When an ultrathin sheet of ordered Sn0.5Ge0.5Se (+4.5% biaxial strain in its plane) is calculated with rev-vdW-DF2, the electron affinity is 4.08 eV.